Computed values

With PBE+D3(BJ), we obtain for β-bismuth monoiodide (+1.5% biaxial strain in the (001) plane) a maximum distance from Bi to its first-shell neighbors of 3.138 Å and an out-of-plane strain normal to (001) of -1.000 %.